DFT results

According to HSE06, RbNd₂AgS₄ [Cmcm] (remark: 4f levels left out) has a computed least direct gap of 2.27 eV and a computed band gap with spin-orbit coupling of 2.12 eV.
At the r2SCAN, against HSE06's band edges level, a native gallium interstitial in MgGaAlO₄ [P4₁22] shows a defect's deepest level, from the nearer band edge of 2.04 eV.
According to r2SCAN, against HSE06's band edges, a native sulfur interstitial in SnS₂ [Fd3̄m] has a defect's donor level, below the conduction-band bottom of 1.06 eV and a defect's deepest level, from the nearer band edge of 1.01 eV.
At the HSE06 level, Ge5Se4S [C2/m] shows a computed least direct gap of 0.15 eV and a computed band gap with spin-orbit coupling of 0.13 eV.
At the r2SCAN level, CaNi₂Si₃ [I4/mmm] shows a mean energy of a set of vacancies of 1.65 eV.
According to r2SCAN+rVV10, MgCd₃Se₄ [Pmn2₁] has a volume of 28 Å³ per atom.
At the r2SCAN, against HSE06's band edges level, Li on Zn's site in Ag2ZnIn2S5 [Cm] shows a defect's acceptor level, above the valence-band top of 0.13 eV and a defect's deepest level, from the nearer band edge of 0.13 eV.
At the PBEsol level, CaScBi [I4/mmm] shows a volume of 28 Å³ per atom.